DFT results

| Crystal | Space group | System | Functional | Result |
|---|---|---|---|---|
| NaVS$_{2}$ | R$\bar{3}$m, No. 166 | on the lattice of NaVSe2 | r2SCAN | largest spin moment on one atom 1.903 μB |
| BeSnSi2P4 | I-4 | at 4 GPa | PBE | lattice constant a 5.374 Å; lattice constant c 10.29 Å; density 3.440 g/cm³; mean distance to the nearest neighbour 2.229 Å; mean distance from the Sn site to its 4 nearest neighbours 2.583 Å |